GGA-PBEsol gives Fe1 P2 Pt1 Sr1 (I4̄m2) a bulk modulus B_0 of 98 GPa.